Computed values

r2SCAN-D4//ωB97X-D3(BJ) run on gas-phase dissociative ionization e⁻ + iPrOH → CH3CH(CH2)OH⁺ (rearranged) + H + 2 e⁻, parent molecule: isopropanol finished: thermochemical threshold energy at 0 K = 9.91 eV
HSE06 on r2SCAN geometries run on a-In-Zn-O (cation ratio In:Zn = 2:1), O atom (bonded to 2 In and 1 Zn at 1.88 to 2.20 Å), quenched, defect-free, sample ID 1 (remark: such values missed their lab check; a learned potential made the glass) finished: quadrupole coupling C_Q of ¹⁷O = 5.27 MHz